amorphous InGaZnO4 (a-InGaZnO4), O atom (bonded to 1 In, 1 Ga and 2 Zn; 3.23 Å from the defect) at interstitial H (charge +1; as a hydroxyl; nearest metals Ga at 2.4 Å, Ga at 2.6 Å, In at 2.7 Å, In at 2.8 Å and In at 2.8 Å)
functional: r²SCAN
remark: such values missed their lab check; a learned potential made the glass
¹⁷O QCC (C_Q): 4.14 MHz
EFG asymmetry parameter η: 0.87